{"compound": "lanthanum vanadium rhodium arsenide (La₂VRh₃As₄)", "space_group": "P4̄m2", "method": "r2SCAN", "density of states at the Fermi level [per eV per atom]": 0.39}
{"compound": "YTaCo4B4", "space_group": "P4/mmm", "method": "r2SCAN", "density of states at the Fermi level [per eV per atom]": 0.51}
{"compound": "AuGeTe", "space_group": "Pmn2₁", "method": "r2SCAN+rVV10", "density of states at the Fermi level [per eV per atom]": 0.31}
{"compound": "lanthanum cobalt nitride (LaCoN₃)", "space_group": "Cmmm", "method": "r2SCAN", "density of states at the Fermi level [per eV per atom]": 0.19}
{"compound": "Sr₂PdPtZn intermetallic", "space_group": "Imm2", "method": "r2SCAN", "density of states at the Fermi level [per eV per atom]": 0.45}
{"compound": "ScFeZn₁₁ intermetallic", "space_group": "C2/m", "method": "r2SCAN", "density of states at the Fermi level [per eV per atom]": 0.32}
{"compound": "CaIrAl intermetallic", "space_group": "Pbcm", "method": "r2SCAN", "density of states at the Fermi level [per eV per atom]": 0.38}
{"compound": "Hf₆MoIn₅ intermetallic", "space_group": "Cmmm", "method": "r2SCAN", "density of states at the Fermi level [per eV per atom]": 0.61}
{"compound": "Sc2IO6", "space_group": "P42/mnm", "method": "r2SCAN", "density of states at the Fermi level [per eV per atom]": 0.33}
{"compound": "VCrPt₁₄ intermetallic", "space_group": "P4/mmm", "method": "r2SCAN", "density of states at the Fermi level [per eV per atom]": 1.16}
{"compound": "Y₂RhPt intermetallic", "space_group": "Amm2", "method": "r2SCAN", "density of states at the Fermi level [per eV per atom]": 0.52}
{"compound": "ordered Ca₂Mg₀.₅Zn₀.₅", "space_group": "P4/mmm", "method": "r2SCAN", "density of states at the Fermi level [per eV per atom]": 0.82}
{"compound": "Au₈Sn intermetallic", "space_group": "Immm", "method": "r2SCAN", "density of states at the Fermi level [per eV per atom]": 0.32}
{"compound": "CaNi2RhGa4", "space_group": "R-3m", "method": "r2SCAN", "density of states at the Fermi level [per eV per atom]": 0.43}
{"compound": "Cu₇Ag intermetallic", "space_group": "Fmmm", "method": "r2SCAN", "density of states at the Fermi level [per eV per atom]": 0.29}
{"compound": "lanthanum rhodium germanide (LaRhGe)", "space_group": "P2₁/c", "method": "r2SCAN", "density of states at the Fermi level [per eV per atom]": 0.27}